{"formula": "AgCuN", "sg": "P63/mmc", "case": "initial symmetry P63/mmc", "xc": "rSCAN", "remark": "doubtful: it includes the strain energy of another functional's geometry", "formation energy [eV atom⁻¹]": 0.74}
{"formula": "Si5C4Ge", "sg": "Imm2", "xc": "WC", "remark": "doubtful: it includes the strain energy of another functional's geometry", "formation energy [eV atom⁻¹]": -0.01}
{"formula": "LaBiAl2O6", "sg": "Fm-3m", "xc": "DFT-r2SCAN", "formation energy [eV atom⁻¹]": -2.97}
{"formula": "Pb2GeSi", "sg": "R3m", "xc": "PET-OMat-S (machine-learned potential)", "formation energy [eV atom⁻¹]": 0.35}